{"compound": "HfAuAl", "space_group": "F-43m", "system": "neutral Hf-on-Al antisite, 48-atom cell", "method": "r²SCAN", "theoretical widest gap near the Fermi level [eV]": 0.312, "theoretical gap between filled and empty levels [eV]": 0.000}
{"compound": "hexagonal SrHOCl", "space_group": "P6₃mc, No. 186", "method": "PBEsol", "theoretical widest gap near the Fermi level [eV]": 4.995, "theoretical gap between filled and empty levels [eV]": 4.995}